DFT results

Bi6O18RuTi3 (P1, no. 1) by DFT (r2SCAN) -> Ru 4d PDOS per atom integrated over occupied states 5.4, occupied Ru 4d band center relative to the Fermi level -4.80 eV, O 2p PDOS per atom integrated over occupied states 4.9, occupied O 2p band center relative to the Fermi level -3.04 eV
AgBr6Cu (P-1, no. 2) by hybrid DFT (HSE06) -> size of the largest magnetic moment inside any copper atomic sphere 0.56 μB, size of the largest magnetic moment inside any silver atomic sphere 0.29 μB, size of the largest magnetic moment inside any bromine atomic sphere 0.19 μB
Ir4PtRh5 (P4/mmm, no. 123) by DFT (r2SCAN) -> ωp 7.85 eV, square root of the mean-square Fermi velocity 5.50 ×10⁵ m/s, ρλ 4.66 ×10⁻¹⁶ Ω m², smallest intraband plasma frequency 6.53 eV, plasma frequency along the direction where it is highest 8.44 eV, ρ0λ along the best axis 4.03 ×10⁻¹⁶ Ω m²
Ba6RhPd2Au (R3) by DFT (r2SCAN) -> volume per atom 39.9 A^3/atom